Computed values

Calculations on Sc4BiTe4 [C2/m] with r2SCAN yield a density of 5.824 g cm⁻³, an average nearest-neighbor distance of 2.918 Å, a unit-cell edge length a of 13.89 Å, a b lattice parameter of 4.161 Å, a lattice constant c of 10.24 Å and an angle between the a and c axes of the conventional cell of 120.0 deg.
With vdW-DF2, we obtain for Ir3WO8 [Immm] a magnetization M of 0.00 μ_B/atom.
With PBEsol, we obtain for A15 V3Sb a ΔH_f of -0.27 eV atom⁻¹.
With MACE-MPA-0 (machine-learned potential), we obtain for Ga5InB2As8 [No. 160] an incompressibility of 68 GPa.
Measurements on Ga2O3 (C2/m) find a formation enthalpy of -1080 kJ/mol (298 K). Calculations on monoclinic gallium oxide with SevenNet-0 (machine-learned potential) yield a ΔH_f of -1.89 eV atom⁻¹.
With r2SCAN, we obtain for Cd3HgF8 (cadmium mercury fluoride) [No. 6] an atomic volume of 12.2 Å3/atom.
With r2SCAN+D3(BJ), we obtain for calcium magnesium silicide (CaMgSi) [No. 129] a ΔH_f of -0.50 eV atom⁻¹.
With PBEsol, we obtain for Al2CN2O2 [No. 194] an ε_s of 9.0.
With PBEsol, we obtain for Pd5AgTe [P4/mmm] (remark: doubtful: two programs disagree under PBEsol) an electronic density of states near the Fermi level (within about 0.2 eV) of 0.485 states/eV per atom.
Calculations on Zn3MgS2Te2 [No. 5] with PBEsol yield an average electron effective mass of 0.14 m0.
With r2SCAN, we obtain for half-Heusler BiRhTi an incompressibility of 138 GPa.
Calculations on Zr3SSe3Te2 [P3m1] with LDA yield a ΔH_f of -1.25 eV atom⁻¹.